Computed values

[r²SCAN ΔSCF on r²SCAN+rVV10 geometries] pristine am-Al2O3 surface, Cl atom (bonded to Al of the surface) of reacted SiMe3Cl (split into C3H9Si (on O) and Cl (on Al)), adsorption density 0.90 nm⁻² (remark: not checked against measurements; one small patch, and a learned potential made the glass; other products may be lower): Cl 2p3/2 binding energy minus that of Cl bonded to Si in gaseous SiMe3Cl = -0.91 eV, initial-state part of the Cl 2p3/2 shift (relative to Cl bonded to Si in gaseous SiMe3Cl) = -0.11 eV, final-state (screening) part of the Cl 2p3/2 shift (relative to Cl bonded to Si in gaseous SiMe3Cl) = -0.80 eV
[PBEsol on rescaled r²SCAN geometries] excess sulfur atom in a-Ta4N5, one periodic cell, bottleneck saddle of the easiest infinite path, local environment N (1.60 Å), Ta (2.45, 2.47, 2.66, 2.92, 3.12 Å), ZPE-uncorrected (remark: not checked against measurements; a site's energy may be too low, if the glass itself settled; a most stable site has a host atom moved to another place, and a lower one may have been missed; for H in metallic glasses such barriers are mostly above the measured ones; a learned potential made the glass): activation energy for diffusion = 4.74 eV